| Crystal | Symmetry | System | Theory | Remark | Result |
|---|---|---|---|---|---|
| As4 Si3 | P4̄3m, no. 215 | - | r2SCAN+rVV10 | - | energy of formation -0.1 eV/atom |
| Mg4 O5 V1 | I4/m, no. 87 | - | Boltzmann equation in r2SCAN+U | - | share of the lattice thermal conductivity that is tunnelling between modes at 300 K by the Boltzmann equation in r2SCAN+U 1.61 %; mean width of the phonons, as a share of their frequency, at 300 K by the Boltzmann equation in r2SCAN+U 0.67 % |
| Hf2 N4 Zr1 | Pnma, no. 62 | - | DFT-HSE06 | - | computed least direct gap 0.60 eV; computed band gap with spin-orbit coupling 0.60 eV |
| CaHoV2O6 | P21 | - | r2SCAN+U | - | lowest optical vibration 97 cm⁻¹ |
| Ag1 Ga1 Se4 Zn2 | I4̄2m, no. 121 | - | DFT-r2SCAN | - | density 5.45 g/cm³; energy above competing phases 9 meV/atom; cohesive energy 3.03 eV/atom |
| SnGeO4 | P3121 | - | DFT-r2SCAN | - | shear modulus 12 GPa; Young's modulus 31 GPa |
| Cd2 Cu1 Ga1 Te4 | I4̄, no. 82 | temperature: 300 | DFT-r2SCAN | - | lattice thermal conductivity in its best direction at 300 K by the Boltzmann equation in r2SCAN 5.06 W/(m K); mean lattice thermal conductivity with one isotope of each element at 300 K by the Boltzmann equation in r2SCAN 4.88 W/(m K); share of the heat-carrying phonons' scattering that is by four-phonon collisions at 300 K by the Boltzmann equation in r2SCAN 18.5 %; free path beyond which half of the heat is carried at 300 K by the Boltzmann equation in r2SCAN 147.5 nm; lattice thermal conductivity along a at 300 K by the Boltzmann equation in r2SCAN 5.06 W/(m K); lattice thermal conductivity along b at 300 K by the Boltzmann equation in r2SCAN 5.06 W/(m K) |
| Ba3 O9 Sc4 | R3̄m, no. 166 | - | the Bethe-Salpeter equation (on r2SCAN's bands, from G0W0's gap) | - | computed photon energy of the first bright exciton (counted from G0W0's gap) 5.29 eV |
| Sr2Sn | Pnma | donors: 5, acceptors: 5, bias: 0.3 | r2SCAN with spin-orbit coupling | - | computed excess of its least direct gap over that gap 0.00 eV; density-of-states mass of the n side's electrons 0.37 mₑ |
| Al2 Ge1 S1 | I4̄2d, no. 122 | - | r2SCAN, of the electrons alone, at long wavelengths | - | birefringence 0.092; refractive index 2.984 |
| Cr1 Ho1 O4 | I4₁/amd, no. 141 | - | DFT-HSE06 | 4f moments left out | largest atomic moment 0.77 μB; magnetisation 0.00 T; lead of parallel spins over the best other order -3 meV per magnetic atom |
| Ca1 Pd8 | I4/mmm, no. 139 | (211) slab | DFT-r2SCAN | - | work function 4.2 eV |